At the HISS level, a neutral Sc-site vacancy (V(Sc)) (14-fold site) in tetragonal Y2Sc2O (P4/mmm, #123) (30-atom supercell) shows a density of states within about 0.4 eV of the Fermi level of 0.753 states/eV per atom.

At the DFT (r2SCAN) level, neutral antisite Te on the Ga sublattice (Te(Ga)) (next to 1 In, 1 Se and 2 Te) in a sheet of ordered In0.75Ga0.25Te0.125Se0.875 (32-atom supercell) shows a height between the outermost atoms of 6.144 Å, a mean outward shift of the defect site's first shell of neighbours of 0.418 Å and a largest shift of a host atom of 1.113 Å.

At the SCAN level, neutral Cu in an interstitial position (Cu(i)) in rhombohedral ordered MgS0.5Te0.5 (R3m, #160) (64-atom simulation cell, with respect to the elemental phases) (remark: doubtful: it includes the strain energy of another functional's geometry) shows a formation energy of 2.34 eV.

At the BEEF-vdW level, NiSeS5F2 (P1) (remark: doubtful: it includes the strain energy of another functional's geometry) shows a formation energy of -0.51 eV/atom.

At the v2-sregTM level, cubic Po2S3O (Pn-3m, #224) shows a density of states within about 0.4 eV of the Fermi level of 0.291 states/eV per atom.

According to DFT-PBEsol, tetragonal In2SbTe (P4/mmm, #123) has a density of states within about 0.2 eV of the Fermi level of 0.332 states/eV per atom, a mean Fermi velocity of 10.06 10⁵ m/s, a shear modulus (Hill average) of 23.88 GPa, a Young's modulus (Hill average) of 62.35 GPa, an elastic constant C11 of 78.65 GPa and an elastic constant C12 of 54.04 GPa.

According to DFT-PBEsol, tetragonal PtAu (P4/nmm, #129) has a density of states within about 0.4 eV of the Fermi level of 0.871 states/eV per atom.

According to r2SCAN+D3(BJ), the (11-20) surface of Cs2Y2S3Te (P3m1) (10.3 Å film) (remark: doubtful: it includes the strain energy of another functional's geometry) has a surface energy of 0.61 J/m2.

At the DFT (r2SCAN) level, substitutional In on the Zn site (In(Zn)) in rhombohedral ordered Hg0.75Zn0.25Te (R3m, #160) (1 out of 4) shows a substitution energy of 0.53 eV.

According to r2SCAN+D3(BJ), triclinic ordered PtS0.5Se0.75Te0.75 (P1, #1) has a lattice constant a of 3.814 Å, a lattice constant b of 6.583 Å and a lattice constant c of 10.99 Å.

According to rev-vdW-DF2, triclinic TiTaSnTe6 (P1, #1) has a density of states within about 0.4 eV of the Fermi level of 0.496 states/eV per atom.

According to DFT (r2SCAN), a neutral Pt-site vacancy (V(Pt)) (next to 10 Pt) in tetragonal Pt8Ag (I4/mmm, #139) (27-atom supercell) has a density of states within about 0.4 eV of the Fermi level of 1.129 states/eV per atom.